Computed values

A15 Nb3Sn (Pm-3n), +1.6% uniaxial strain along [001] by MACE-MPA-0 (machine-learned potential) => elastic strain energy 2.632 meV per atom, uniaxial tensile stress (negative in compression) 2.768 GPa
cubic WMnFeGa (#215) by r2SCAN => theoretical density 12.06 g cm⁻³, average nearest-neighbour interatomic distance 2.512 Å, lattice parameter a 5.855 Å